C4H6O7Sr (space group P21); r2SCAN+rVV10; mean Bader basin volume (Sr) 16.7 Å³; mean Bader basin volume (H) 3.4 Å³; mean Bader basin volume (C) 5.4 Å³; mean Bader basin volume (O) 16.7 Å³